Pd3Ni7 (P-6m2, No. 187), Fe substituting for Ni (Fe_Ni) (site 2 of 4), 14.3% Fe-doped
functional: AM05
density of states within about 0.4 eV of the Fermi level: 1.491 states/eV per atom
spin polarisation near the Fermi level: -54.01 %
net spin moment of the cell: 7.204 μB
largest spin moment on one atom: 2.588 μB